Computed values

Calculations on tetragonal BeZnGa4SnGeP8 [P-42_1m, tetragonal] with DFT (r2SCAN) yield a shear modulus of 57 GPa and a Young's modulus of 139 GPa.

Calculations on L10 TiAl with DFT (r2SCAN) yield a shear modulus of 76 GPa and a Young's modulus of 187 GPa. In the lab, TiAl (γ, P4/mmm) shows a shear modulus of 70.1 GPa and a Young's modulus of 170 GPa (298 K, approximate).

With DFT (r2SCAN), we obtain for orthorhombic Ca2MgP2 [Cmc2_1, orthorhombic] a shear modulus of 35 GPa and a Young's modulus of 86 GPa.

Calculations on Ta2Nb10SnC4P7 [P-6m2] with DFT (r2SCAN) yield a shear modulus of 112 GPa and a Young's modulus of 284 GPa.